According to r2SCAN+rVV10, a surface Cu atom (bonded to 9 Cu, and to I of the adsorbate; 0.2 Å below the adsorbate-free surface's top heavy atom) beside intact adsorbed IF5 on clean Cu(111) (coverage 1.14 per nm²) (remark: partly dissociated, with a bond stretched by over 18%) has a shortest bond length Cu-Cu of 2.35 Å, a longest bond length Cu-Cu of 2.64 Å and a bond length Cu-I (to the adsorbate) of 2.46 Å.